Lu2Pt [Pnma] was studied in vdW-DF-C09 (remark: doubtful: it includes the strain energy of another functional's geometry), where its energy of formation equals -1.0 eV per atom.

Within DFT-PBEsol, Ca2VO4 [Pbam] is found to have an energy of formation of -2.8 eV per atom.

Within MACE-MPA-0 (machine-learned potential), In3Sn [I4/mmm] (remark: doubtful: it relaxed to a cell whose proportions differ from the given one's by over 8%) is found to have an energy of formation of 0.0 eV per atom.

Within DFT (r2SCAN), ordered Sn$_{0.25}$Ge$_{0.75}$ [R$\bar{3}$, No. 148] is found to have an energy of formation of 0.2 eV per atom.

Within DFT (r2SCAN), the yttrium iron palladium silicide YFePdSi$_2$ [I$\bar{4}$m2, No. 119] (remark: doubtful: it includes the strain energy of another functional's geometry) is found to have an energy of formation of -0.7 eV per atom.

Within DFT (r2SCAN), ordered LiNbSe$_{1.5}$S$_{0.5}$ [P3m1, No. 156] is found to have an energy of formation of -1.3 eV per atom.

Within WC, CoIn$_5$ intermetallic [I4/mcm, No. 140] (remark: doubtful: it includes the strain energy of another functional's geometry) is found to have an energy of formation of 0.1 eV per atom.

Within PET-MAD-S 1.6 (machine-learned potential), CdHg4SeSTe3 [Pm] is found to have an energy of formation of -0.3 eV per atom.

Within DFT (LDA), ordered KInAs$_{0.5}$P$_{0.5}$ [P$\bar{1}$, No. 2] (remark: doubtful: it includes the strain energy of another functional's geometry) is found to have an energy of formation of -0.4 eV per atom.

Within DFT (LDA), YScPt$_2$ intermetallic [Fm$\bar{3}$m, No. 225] (remark: doubtful: it includes the strain energy of another functional's geometry) is found to have an energy of formation of -1.2 eV per atom.

Mg$_2$Au$_9$ intermetallic [C2/m, No. 12] was studied in MS1 (remark: doubtful: it includes the strain energy of another functional's geometry), where its energy of formation equals -0.4 eV per atom.

Within hybrid DFT (HSE06), Cd2Zn4S2Te3Se [Cm] is found to have an energy of formation of -0.7 eV per atom.

Ni$_6$SbTe$_2$ [I4mm, No. 107] was studied in BEEF-vdW (remark: doubtful: it includes the strain energy of another functional's geometry), where its energy of formation equals -0.1 eV per atom.

Within DFT-PBEsol, Ba$_2$PtAl intermetallic [R3m, No. 160] is found to have an energy of formation of -0.6 eV per atom.

Within r2SCAN-L, ZrCoPt$_2$ intermetallic [I4/mmm, No. 139] (remark: doubtful: it includes the strain energy of another functional's geometry) is found to have an energy of formation of -0.7 eV per atom.

BiMgS$_2$Br [C2/m, No. 12] was studied in DFT-PBEsol, where its energy of formation equals -1.0 eV per atom.

LaAu$_6$ intermetallic [C2/c, No. 15] was studied in DFT (r2SCAN), where its energy of formation equals -0.5 eV per atom.

Within TM, Ti6MoWSi8 [Cmmm] (remark: doubtful: it includes the strain energy of another functional's geometry) is found to have an energy of formation of -0.5 eV per atom.

RuSeTe [P21/c] was studied in hybrid DFT (HSE06), where its energy of formation equals -0.6 eV per atom.

Within DFT-PBEsol, InSn intermetallic [I4$_1$/amd, No. 141] is found to have an energy of formation of 0.0 eV per atom.

Within PET-OMAD-S (machine-learned potential), Zr$_3$RuLiZn intermetallic [I4/mmm, No. 139] is found to have an energy of formation of -0.2 eV per atom.

IrRh2Ni2Al5 [P4/mmm] was studied in DFT (LDA) (remark: doubtful: it includes the strain energy of another functional's geometry), where its energy of formation equals -0.9 eV per atom.

Within DFT-PBEsol, ordered NaIn$_{0.5}$Ga$_{0.5}$Se$_2$ [I$\bar{4}$, No. 82] is found to have an energy of formation of -0.8 eV per atom.

Sc5Sb4S [Immm] was studied in MACE-MPA-0 (machine-learned potential), where its energy of formation equals -1.1 eV per atom.